Simulation summary

According to vdW-DF-cx, ilmenite-type TiSnO3 in R-3 has a volume of 15 Å³ per atom.
At the r2SCAN level, NpO3 in R-3c shows a density of 7.02 g/cm³, an energy above competing phases of 33 meV/atom and a cohesive energy of 6.16 eV/atom.
At the r2SCAN+rVV10 level, L21 InAg2Sc shows a formation energy of -0.3 eV per atom.
According to PBE, the AuMg (B2) phase at Mg richness 0.95 has a spread of the work function of 323 meV and a mean surface stress of 1.04 N/m.